{"formula": "greenockite (CdS)", "case": "uniaxially strained by +3% along [0001]", "xc": "Stillinger-Weber (force field)", "energy difference ΔE with respect to the unstrained lattice [meV per atom]": 7.580, "σ_uniaxial (tensile > 0) [GPa]": 3.258}
{"formula": "orthorhombic CaAgZn₂Al", "sg": "Imm2", "xc": "GGA-PBEsol", "mean density of states in a window of roughly ±0.2 eV centred on E_F [states/eV per atom]": 0.485, "free-carrier plasma energy averaged over all directions [eV]": 6.981, "(ρλ)_avg over directions [10⁻¹⁶ Ω m²]": 8.897}
{"formula": "Cd3Hg2Zn3S8", "sg": "P3m1", "case": "-3% biaxial strain in the (0001) plane, other dimensions held", "xc": "Stillinger-Weber (force field)", "energy difference ΔE with respect to the unstrained lattice [meV per atom]": 24.16, "average in-plane stress (tensile positive) [GPa]": -5.760}
{"formula": "orthorhombic CoAl₅", "sg": "Pmmm", "xc": "PET-OMat-S (machine-learned potential)", "lowest Γ-point phonon frequency excluding acoustic modes (imaginary reported as negative) [cm-1]": 95.41}